Calculated properties

We ran r2SCAN+rVV10 on single Nb atom on freestanding GaSe monolayer with one Se vacancy in the top Se layer (remark: not checked against measurements; assumes that the spin changes freely; leaving the opening costs more) and found that its barrier to pass through the sheet from its deepest site is 3.67 eV. When one Ga atom on free-standing monolayer 1H-WSe2 with a vacancy of one W and three of its Se neighbours (cut from the upper face) is calculated with RPBE on r2SCAN+rVV10 geometries (remark: not checked against measurements; leaving the opening costs more), the barrier to pass through the sheet from its deepest site is 0.91 eV. We ran HSE06+rVV10 on r2SCAN+rVV10 geometries on single Re adatom on a free-standing pristine 1T-ZrS2 monolayer (remark: not checked against measurements) and found that its barrier to pass through the sheet from its deepest site is 1.88 eV. We ran RPBE on r2SCAN+rVV10 geometries on single Nb atom on free-standing monolayer 1H-MoTe2 with a single Mo vacancy (remark: not checked against measurements; leaving the opening costs more) and found that its barrier to pass through the sheet from its deepest site is 7.04 eV. We ran rev-vdW-DF2 on r2SCAN+rVV10 geometries on Ru/1T-SnS2 monolayer with one upper-face S monovacancy (one Ru atom, no substrate) (remark: not checked against measurements; a lower state that displaces an atom of the sheet isn't counted) and found that its barrier to pass through the sheet from its deepest site is 2.38 eV. When one Na atom on free-standing monolayer 1H-TaS2 with two S vacancies, one in each face and as close as they can be is calculated with rev-vdW-DF2 (remark: not checked against measurements), the barrier to pass through the sheet from its deepest site is 3.27 eV. We ran r2SCAN+rVV10 on one scandium atom on an unsupported hexagonal BN monolayer with a 21.8° tilt boundary of five- and seven-membered rings, with N-N bonds (remark: not checked against measurements; the highest hop lies on one face, not in the crossing) and found that its barrier to pass through the sheet from its deepest site is 3.52 eV. We ran RPBE on r2SCAN+rVV10 geometries on single Zr atom on freestanding GaSe monolayer with one Se vacancy in the top Se layer (remark: not checked against measurements; assumes that the spin changes freely; a lower state that displaces an atom of the sheet isn't counted) and found that its barrier to pass through the sheet from its deepest site is 2.79 eV. We ran HSE06+rVV10 on r2SCAN+rVV10 geometries on free-standing monolayer 1H-MoS2 with one Nb_Mo substitutional defect and one adsorbed W atom (remark: not checked against measurements; the path crosses beside the opening; assumes that the spin changes freely; a lower state that displaces an atom of the sheet isn't counted) and found that its barrier to pass through the sheet from its deepest site is 2.27 eV.